First-principles data

Calculations on LaRh2Ga9 (P6/mmm) with DFT (r2SCAN) yield an electrons per atom (filled shells, Ga 4s) of 1.1, a band centre from the Fermi level (filled shells, Ga 4s) of -6.98 eV, an electrons per atom (filled shells, Ga 4p) of 2.0 and a band centre from the Fermi level (filled shells, Ga 4p) of -4.19 eV.
Calculations on monoclinic NaTl2NpCl6 (C2/m) with r²SCAN+U yield an electrons per atom (filled shells, Cl 3p) of 5.5 and a band centre from the valence band top (filled shells, Cl 3p) of -3.19 eV.
With r²SCAN+rVV10, we obtain for hexagonal Cs6VAs4 (P63mc) an electrons per atom (filled shells, As 4p) of 4.3 and a band centre from the Fermi level (filled shells, As 4p) of -1.20 eV.
Calculations on orthorhombic Rh3PdGe2 (Pmc21) with DFT (r2SCAN) yield an electrons per atom (filled shells, Rh 4d) of 8.4, a band centre from the Fermi level (filled shells, Rh 4d) of -2.60 eV, an electrons per atom (filled shells, Pd 4d) of 9.3, a band centre from the Fermi level (filled shells, Pd 4d) of -3.24 eV, an electrons per atom (filled shells, Ge 4s) of 1.3 and a band centre from the Fermi level (filled shells, Ge 4s) of -9.71 eV.
With DFT (r2SCAN), we obtain for Ta2Nb5Co6 (R-3m) an electrons per atom (filled shells, Ta 5d) of 4.0, a band centre from the Fermi level (filled shells, Ta 5d) of -2.36 eV, an electrons per atom (filled shells, Nb 4d) of 4.3, a band centre from the Fermi level (filled shells, Nb 4d) of -2.37 eV, an electrons per atom (filled shells, Co 3d) of 7.8 and a band centre from the Fermi level (filled shells, Co 3d) of -2.30 eV.
With r²SCAN+rVV10, we obtain for monoclinic Tl3Ce2YS6 (C2/m) an electrons per atom (filled shells, Y 4d) of 1.7, an electrons per atom (filled shells, S 3p) of 4.7 and a band centre from the valence band top (filled shells, S 3p) of -3.26 eV.
Calculations on tetragonal K2AgSnBr6 (I4/m) with r²SCAN+rVV10 yield an electrons per atom (filled shells, K 3p) of 6.0, a band centre from the Fermi level (filled shells, K 3p) of -13.99 eV, an electrons per atom (filled shells, Ag 4d) of 9.8, a band centre from the Fermi level (filled shells, Ag 4d) of -3.62 eV, an electrons per atom (filled shells, Sn 5s) of 1.6 and a band centre from the Fermi level (filled shells, Sn 5s) of -6.42 eV.
Calculations on hexagonal PdAg6Au (P-6m2) with DFT (r2SCAN) yield an electrons per atom (filled shells, Pd 4d) of 9.6, a band centre from the Fermi level (filled shells, Pd 4d) of -2.09 eV, an electrons per atom (filled shells, Ag 4d) of 9.9, a band centre from the Fermi level (filled shells, Ag 4d) of -4.61 eV, an electrons per atom (filled shells, Au 5d) of 9.8 and a band centre from the Fermi level (filled shells, Au 5d) of -4.38 eV.
Calculations on rhombohedral Ni2RuPdAl4 (R-3m) with DFT (r2SCAN) yield an electrons per atom (filled shells, Ni 3d) of 8.9, a band centre from the Fermi level (filled shells, Ni 3d) of -2.19 eV, an electrons per atom (filled shells, Ru 4d) of 7.7, a band centre from the Fermi level (filled shells, Ru 4d) of -2.72 eV, an electrons per atom (filled shells, Pd 4d) of 9.4 and a band centre from the Fermi level (filled shells, Pd 4d) of -4.41 eV.
With DFT (r2SCAN), we obtain for Y2RuPt3Ga4 (P-4m2) an electrons per atom (filled shells, Ga 4s) of 1.1, a band centre from the Fermi level (filled shells, Ga 4s) of -7.14 eV, an electrons per atom (filled shells, Ga 4p) of 2.2 and a band centre from the Fermi level (filled shells, Ga 4p) of -3.47 eV.
With DFT (r2SCAN), we obtain for tetragonal Rh2CuIn (P4/mmm) an electrons per atom (filled shells, Rh 4d) of 8.5, a band centre from the Fermi level (filled shells, Rh 4d) of -2.06 eV, an electrons per atom (filled shells, Cu 3d) of 9.7, a band centre from the Fermi level (filled shells, Cu 3d) of -2.25 eV, an electrons per atom (filled shells, In 5s) of 1.0 and a band centre from the Fermi level (filled shells, In 5s) of -6.49 eV.
With DFT (r2SCAN), we obtain for hexagonal Ag6AuIn (P-6m2) an electrons per atom (filled shells, In 5p) of 2.7 and a band centre from the Fermi level (filled shells, In 5p) of -3.21 eV.
Calculations on rhombohedral Ba8P3NI4 (R-3m) with r²SCAN+rVV10 yield an electrons per atom (filled shells, I 5p) of 5.7 and a band centre from the valence band top (filled shells, I 5p) of -3.51 eV.
With DFT (r2SCAN), we obtain for rhombohedral Eu2BN2Cl (R-3m) an electrons per atom (filled shells, Eu 5d) of 0.9, a band centre from the Fermi level (filled shells, Eu 5d) of -5.40 eV, an electrons per atom (filled shells, Eu 4f) of 6.9, a band centre from the Fermi level (filled shells, Eu 4f) of -0.29 eV, an electrons per atom (filled shells, B 2p) of 1.4 and a band centre from the Fermi level (filled shells, B 2p) of -5.54 eV.
Calculations on monoclinic Rb2LiNpS4 (P2/m) with r²SCAN+rVV10 yield an electrons per atom (filled shells, Rb 4p) of 6.0, a band centre from the valence band top (filled shells, Rb 4p) of -10.83 eV, an electrons per atom (filled shells, Np 6d) of 2.6, an electrons per atom (filled shells, Np 5f) of 3.9, a band centre from the valence band top (filled shells, Np 5f) of -1.13 eV and an electrons per atom (filled shells, S 3p) of 4.7.
Calculations on BiP2O7 (P21) with DFT (r2SCAN) yield an electrons per atom (filled shells, Bi 6s) of 1.6, a band centre from the Fermi level (filled shells, Bi 6s) of -8.46 eV, an electrons per atom (filled shells, Bi 6p) of 1.1, a band centre from the Fermi level (filled shells, Bi 6p) of -5.92 eV, an electrons per atom (filled shells, P 3p) of 1.1 and a band centre from the Fermi level (filled shells, P 3p) of -5.93 eV.
With DFT (r2SCAN), we obtain for CoCN2 (P63/mmc) an electrons per atom (filled shells, Co 3d) of 7.3, a band centre from the valence band top (filled shells, Co 3d) of -2.40 eV, an electrons per atom (filled shells, C 2p) of 1.9, a band centre from the valence band top (filled shells, C 2p) of -6.25 eV, an electrons per atom (filled shells, N 2p) of 4.1 and a band centre from the valence band top (filled shells, N 2p) of -5.27 eV.
With r²SCAN+U, we obtain for tetragonal Ba2Cu3CmO6 (P4/mmm) an electrons per atom (filled shells, Ba 5p) of 5.9, a band centre from the valence band top (filled shells, Ba 5p) of -11.64 eV, an electrons per atom (filled shells, Cu 3d) of 9.4, a band centre from the valence band top (filled shells, Cu 3d) of -3.69 eV, an electrons per atom (filled shells, Cm 6d) of 1.2 and a band centre from the valence band top (filled shells, Cm 6d) of -3.85 eV.
Calculations on tetragonal Mg5Zn4Ga (P4/mmm) with DFT (r2SCAN) yield an electrons per atom (filled shells, Zn 3d) of 10, a band centre from the Fermi level (filled shells, Zn 3d) of -7.69 eV, an electrons per atom (filled shells, Ga 4s) of 1.6, a band centre from the Fermi level (filled shells, Ga 4s) of -6.14 eV, an electrons per atom (filled shells, Ga 4p) of 3.1 and a band centre from the Fermi level (filled shells, Ga 4p) of -3.12 eV.
Calculations on orthorhombic Ca3Au5Ga6 (Pmmn) with DFT (r2SCAN) yield an electrons per atom (filled shells, Au 5d) of 9.6, a band centre from the Fermi level (filled shells, Au 5d) of -5.23 eV, an electrons per atom (filled shells, Ga 4s) of 1.4, a band centre from the Fermi level (filled shells, Ga 4s) of -6.46 eV, an electrons per atom (filled shells, Ga 4p) of 2.5 and a band centre from the Fermi level (filled shells, Ga 4p) of -3.30 eV.
Calculations on rhombohedral Sr2Pd6SnP (R-3m) with DFT (r2SCAN) yield an electrons per atom (filled shells, Pd 4d) of 9.4, a band centre from the Fermi level (filled shells, Pd 4d) of -3.00 eV, an electrons per atom (filled shells, Sn 5s) of 1.4, a band centre from the Fermi level (filled shells, Sn 5s) of -8.32 eV, an electrons per atom (filled shells, Sn 5p) of 3.1 and a band centre from the Fermi level (filled shells, Sn 5p) of -2.99 eV.
Calculations on Mn5Ru (Cmmm) with DFT (r2SCAN) yield an electrons per atom (filled shells, Mn 3d) of 5.6, a band centre from the Fermi level (filled shells, Mn 3d) of -3.37 eV, an electrons per atom (filled shells, Ru 4d) of 7.7 and a band centre from the Fermi level (filled shells, Ru 4d) of -2.36 eV.
With r²SCAN+rVV10, we obtain for monoclinic LaMgInBi3 (P21/m) an electrons per atom (filled shells, La 5d) of 2.0, an electrons per atom (filled shells, La 4f) of 0.2, a band centre from the Fermi level (filled shells, La 4f) of -1.62 eV, an electrons per atom (filled shells, In 5s) of 1.2, a band centre from the Fermi level (filled shells, In 5s) of -5.87 eV and an electrons per atom (filled shells, In 5p) of 1.8.
Calculations on orthorhombic FeOF (Pmc21) with r²SCAN+U yield an electrons per atom (filled shells, Fe 3d) of 5.6, a band centre from the valence band top (filled shells, Fe 3d) of -5.46 eV, an electrons per atom (filled shells, O 2p) of 5.1, a band centre from the valence band top (filled shells, O 2p) of -2.36 eV, an electrons per atom (filled shells, F 2p) of 5.7 and a band centre from the valence band top (filled shells, F 2p) of -4.15 eV.
Calculations on tetragonal Lu2Pd2Pb (P4/mbm) with DFT (r2SCAN) yield an electrons per atom (filled shells, Pb 6s) of 1.5, a band centre from the Fermi level (filled shells, Pb 6s) of -8.95 eV, an electrons per atom (filled shells, Pb 6p) of 2.8 and a band centre from the Fermi level (filled shells, Pb 6p) of -2.73 eV.
Calculations on cubic Yb3Al5O12 (Ia-3d) with DFT (r2SCAN) yield an electrons per atom (filled shells, O 2p) of 5.1 and a band centre from the valence band top (filled shells, O 2p) of -2.61 eV.
Calculations on triclinic SrCu2GaF8 (P-1) with r²SCAN+U yield an electrons per atom (filled shells, F 2p) of 5.7 and a band centre from the Fermi level (filled shells, F 2p) of -5.70 eV.
With DFT (r2SCAN), we obtain for monoclinic AcCuSeS (P21/c) an electrons per atom (filled shells, Cu 3d) of 9.8, a band centre from the valence band top (filled shells, Cu 3d) of -1.88 eV, an electrons per atom (filled shells, Ac 6d) of 1.9, an electrons per atom (filled shells, Ac 5f) of 0.5, a band centre from the valence band top (filled shells, Ac 5f) of -2.56 eV and an electrons per atom (filled shells, Se 4p) of 4.7.
Calculations on LaNiCuGa2 (P4/nmm) with DFT (r2SCAN) yield an electrons per atom (filled shells, Cu 3d) of 9.7, a band centre from the Fermi level (filled shells, Cu 3d) of -3.17 eV, an electrons per atom (filled shells, Ga 4s) of 1.2, a band centre from the Fermi level (filled shells, Ga 4s) of -6.40 eV, an electrons per atom (filled shells, Ga 4p) of 2.4 and a band centre from the Fermi level (filled shells, Ga 4p) of -2.56 eV.
With DFT (r2SCAN), we obtain for rhombohedral Sr2AgRuO6 (R3) an electrons per atom (filled shells, Ag 4d) of 9.3, a band centre from the valence band top (filled shells, Ag 4d) of -3.57 eV, an electrons per atom (filled shells, Ru 4d) of 5.5, a band centre from the valence band top (filled shells, Ru 4d) of -4.74 eV, an electrons per atom (filled shells, O 2p) of 5.0 and a band centre from the valence band top (filled shells, O 2p) of -2.85 eV.
Calculations on rhombohedral AgSb(SO4)2 (R-3) with DFT (r2SCAN) yield an electrons per atom (filled shells, S 3p) of 1.2, a band centre from the valence band top (filled shells, S 3p) of -6.83 eV, an electrons per atom (filled shells, O 2p) of 4.9 and a band centre from the valence band top (filled shells, O 2p) of -3.73 eV.
With DFT (r2SCAN), we obtain for monoclinic Eu2(CO3)3 (C2) an electrons per atom (filled shells, Eu 5d) of 1.1, a band centre from the valence band top (filled shells, Eu 5d) of -3.68 eV, an electrons per atom (filled shells, Eu 4f) of 6.2, a band centre from the valence band top (filled shells, Eu 4f) of -1.07 eV, an electrons per atom (filled shells, C 2p) of 1.4 and a band centre from the valence band top (filled shells, C 2p) of -5.73 eV.